Simulation summary

Ca4N2ClI in R-3m by SOGGA -> mean electron mass 0.58 m_e
Ba3SrCa2Pd3Ag3 in C2 by DFT (LDA) (remark: doubtful: it includes the strain energy of another functional's geometry) -> energy of formation -0.38 eV/atom
CrMnO4 in Cmcm, No. 63, scandium incorporated on the chromium sublattice, 1 out of 6 by r2SCAN+rVV10 (remark: not the ground state) -> net spin moment of the cell 27 μB, largest spin moment on one atom 3.625 μB
GeSb2Te4 in R3m, Si substituting for Ge, 1 in 4 by rev-vdW-DF2 (remark: doubtful) -> lattice constant c 42.47 Å